At the r²SCAN+rVV10 + transition-state theory with a kT/h prefactor level, a near-interface Si dangling bond backed by three C, SiO2 on 4H-SiC(1-100) (0.2 Å into the 4H-SiC from interface 1, total charge 0, reaction: Si• + H2O → Si-OH + H) (remark: one path at one site in one model; not checked against measurements) shows a lg(k_f/s⁻¹), ZPE-corrected, at 125 °C of 2.8 and a lg(k_f/s⁻¹), ZPE-corrected, at 400 °C of 7.2.

According to r²SCAN on HSE06 geometries, the Li_{Ga}–N_{O} center in beta-gallium oxide (charge +2, spin 1/2, on the Ga site with 4 O at a mean 1.84 Å and the O site with 3 Ga at a mean 1.87 Å, about C1 symmetry, nucleus: O with 4 Ga at 1.88 to 2.10 Å, 3.63 Å from the atom with the most spin) has an electric quadrupole interaction constant eQV_zz/h of O-17 of -2.41 MHz and a local spin population from Voronoi analysis of 0.008 electrons.